Computed values

MnBiO₄ (I4₁/amd) by HSE06 -> highest spin magnetic moment among all atomic sites 1.829 Bohr magnetons
Cd2Mn3O8 (C2/m) by HISS (remark: not the ground state) -> highest spin magnetic moment among all atomic sites 2.815 Bohr magnetons
YFeF₆ (100) (C2/m), 10.5-Å-thick slab by HISS -> highest spin magnetic moment among all atomic sites 4.317 Bohr magnetons
PrTeCl (P4/nmm) by HSEsol -> highest spin magnetic moment among all atomic sites 1.923 Bohr magnetons